- Na3Mn(CO3)As (P21): r2SCAN meta-GGA mass density 3.00 g/cc, E_hull (compound itself excluded from the hull) 65 meV per atom, crystal binding energy relative to isolated atoms 4.24 eV atom⁻¹
- NaTcCl₆ (R3̄): r2SCAN+rVV10 mass density 2.93 g/cc, crystal binding energy relative to isolated atoms 3.14 eV atom⁻¹, density of states at the Fermi level 0.423 per eV per atom
- K₃Th₂Cl₉ (P6₃/mmc): r2SCAN+rVV10 mass density 3.37 g/cc, E_hull (compound itself excluded from the hull) 155 meV per atom, crystal binding energy relative to isolated atoms 4.17 eV atom⁻¹
- LuFe₄Si₂ (P4₂/mnm), nonmagnetic calculation: r2SCAN meta-GGA mass density 8.57 g/cc, crystal binding energy relative to isolated atoms 4.74 eV atom⁻¹, density of states at the Fermi level 1.48 per eV per atom
- NiC6Bi2 (R-3m): r2SCAN+rVV10 mass density 6.39 g/cc, E_hull (compound itself excluded from the hull) 67 meV per atom, crystal binding energy relative to isolated atoms 6.19 eV atom⁻¹, density of states at the Fermi level 0.14 per eV per atom
- TaFeCoSi (F4̄3m): r2SCAN meta-GGA mass density 10.87 g/cc, E_hull (compound itself excluded from the hull) 146 meV per atom, crystal binding energy relative to isolated atoms 5.87 eV atom⁻¹, density of states at the Fermi level 0.19 per eV per atom
- KLaCo₄As₄ (P4/mmm): r2SCAN meta-GGA mass density 6.31 g/cc, E_hull (compound itself excluded from the hull) 59 meV per atom, crystal binding energy relative to isolated atoms 4.05 eV atom⁻¹, density of states at the Fermi level 0.39 per eV per atom
- LaCo₂B₃ (I4/mmm): r2SCAN meta-GGA mass density 6.48 g/cc, E_hull (compound itself excluded from the hull) 284 meV per atom, crystal binding energy relative to isolated atoms 5.50 eV atom⁻¹, density of states at the Fermi level 0.26 per eV per atom
- iron(III) bromide (R3̄c): r2SCAN+U+rVV10 mass density 4.82 g/cc; vs experimental value: FeBr3 (hexagonal, R-3): density = 4.5 g/cm³
- Li₂Cl₃ (C2/m): r2SCAN meta-GGA mass density 2.09 g/cc, E_hull (compound itself excluded from the hull) 20 meV per atom, crystal binding energy relative to isolated atoms 3.07 eV atom⁻¹
- ScPt₂Ga (P6₃/mmc): r2SCAN meta-GGA mass density 12.29 g/cc, E_hull (compound itself excluded from the hull) 7 meV per atom, crystal binding energy relative to isolated atoms 5.66 eV atom⁻¹, density of states at the Fermi level 0.59 per eV per atom
- MgPdBr6 (R3): r2SCAN+rVV10 mass density 4.63 g/cc, E_hull (compound itself excluded from the hull) -13 meV per atom, crystal binding energy relative to isolated atoms 2.72 eV atom⁻¹